At the DFT (PBEsol) level, CoRhZr4 (I422) shows a density of states within about 0.2 eV of the Fermi level of 1.339 states/eV per atom. At the vdW-DF3-opt2 level, AsS2 (P6_3/mmc) shows a density of states within about 0.2 eV of the Fermi level of 0.570 states/eV per atom and an energy relative to the P21 structure of 348.0 meV/atom. At the DFT (PBEsol) level, Ba2NiAl (R3m) shows a density of states within about 0.2 eV of the Fermi level of 1.075 states/eV per atom and a mean Fermi velocity of 2.965 10⁵ m/s. According to v2-sregTM, WTaCr2N4 (P3m1) (remark: doubtful: the average over energy may be far from the value at the Fermi level itself, and can even change the other way) has a density of states within about 0.2 eV of the Fermi level of 0.413 states/eV per atom. At the hybrid DFT (HSE06) level, MgInSb (R3m) (under biaxial strain of -2.4% in the (0001) plane) shows a density of states within about 0.2 eV of the Fermi level of 0.293 states/eV per atom. At the hybrid DFT (HSE06) level, NbHf2Ge2 (P4/mbm) (in the unit cell of Ti2NbGe2) shows a density of states within about 0.2 eV of the Fermi level of 0.310 states/eV per atom. According to hybrid DFT (HSE06), SnTi3 (Pm-3m) (under biaxial strain of -0.8% in the (001) plane) (remark: doubtful: the average over energy may be far from the value at the Fermi level itself, and can even change the other way) has a density of states within about 0.2 eV of the Fermi level of 0.803 states/eV per atom. At the DFT (r2SCAN) level, InGaBi2 (Pmm2) (on the lattice of InGaSb2) shows a density of states within about 0.2 eV of the Fermi level of 0.369 states/eV per atom and a mean Fermi velocity of 10.83 10⁵ m/s. According to DFT (PBEsol), Al2Ti6PN (C2/m) has a density of states within about 0.2 eV of the Fermi level of 0.681 states/eV per atom. According to hybrid DFT (HSE06), PtCo3Ni (R3m) (remark: doubtful: the cell isn't fully relaxed) has a density of states within about 0.2 eV of the Fermi level of 0.310 states/eV per atom, a spin polarisation near the Fermi level of -17.98 % and a largest spin moment on one atom of 2.230 μB. At the DFT (r2SCAN) level, PbNiMgLi (F-43m) shows a density of states within about 0.2 eV of the Fermi level of 0.328 states/eV per atom, a mean Fermi velocity of 7.951 10⁵ m/s, a shear modulus (Hill average) of 40.03 GPa, a Young's modulus (Hill average) of 100.7 GPa, an elastic constant C11 of 98.52 GPa and an elastic constant C12 of 54.50 GPa. At the hybrid DFT (HSE06) level, W2HfTa (Fm-3m) (in the unit cell of TaNbW2) shows a density of states within about 0.2 eV of the Fermi level of 0.831 states/eV per atom and a mean Fermi velocity of 7.465 10⁵ m/s. According to DFT (PBEsol), Ir3MoSc4 (I4/mmm) has a density of states within about 0.2 eV of the Fermi level of 0.966 states/eV per atom, a shear modulus (Hill average) of 63.05 GPa, a Young's modulus (Hill average) of 167.3 GPa, an elastic constant C11 of 252.6 GPa, an elastic constant C12 of 108.8 GPa and an elastic constant C13 of 123.0 GPa. At the HISS level, CdHg2Te3 (P-3m1) (in the unit cell of Hg2ZnTe3) shows a density of states within about 0.2 eV of the Fermi level of 0.390 states/eV per atom. According to DFT (r2SCAN), FeAl5V2 (Cmmm) has a density of states within about 0.2 eV of the Fermi level of 0.288 states/eV per atom, a spin polarisation near the Fermi level of -78.81 % and a largest spin moment on one atom of 2.854 μB. According to DFT (r2SCAN), PdPt2AgO6 (Cmmm) (+2.4% biaxial strain in the (001) plane) has a density of states within about 0.2 eV of the Fermi level of 0.398 states/eV per atom, an energy relative to the unstrained cell of 13.96 meV/atom and a mean in-plane stress, positive in tension of 8.003 GPa. At the DFT-LDA level, Ni2Se (Cmcm) (under uniaxial strain of +2% in the [001] direction, other dimensions fixed) shows a density of states within about 0.2 eV of the Fermi level of 1.141 states/eV per atom. At the DFT-LDA level, Cu2HgSnSTe3 (Cm) (+3% uniaxial strain along [010], other dimensions held) shows a density of states within about 0.2 eV of the Fermi level of 0.067 states/eV per atom. At the HSEsol level, Al2Mn3Si (Cmmm) shows a density of states within about 0.2 eV of the Fermi level of 0.429 states/eV per atom, a spin polarisation near the Fermi level of -48.51 % and a largest spin moment on one atom of 3.717 μB. According to DFT (r2SCAN), Zn6IrCaBa (P3m1) has a density of states within about 0.2 eV of the Fermi level of 0.407 states/eV per atom. According to DFT (PBEsol), Y2PdMn3Sn4 (P-4m2) has a density of states within about 0.2 eV of the Fermi level of 0.921 states/eV per atom, a spin polarisation near the Fermi level of -50.18 %, a shear modulus (Hill average) of 16.77 GPa, a Young's modulus (Hill average) of 46.98 GPa, an elastic constant C11 of 100.6 GPa and an elastic constant C12 of 57.66 GPa. According to optPBE-vdW, Sn4CoPd2 (C2/m) has a density of states within about 0.2 eV of the Fermi level of 0.508 states/eV per atom. According to DFT (r2SCAN), In2BAs3 (I4/mmm) (remark: doubtful) has a density of states within about 0.2 eV of the Fermi level of 0.526 states/eV per atom. According to r²SCAN+SOC, B2 CoTi has a density of states within about 0.2 eV of the Fermi level of 0.607 states/eV per atom, a largest spin moment on one atom of 1.374 μB and a largest orbital moment on one atom, in size of 0.039 μB.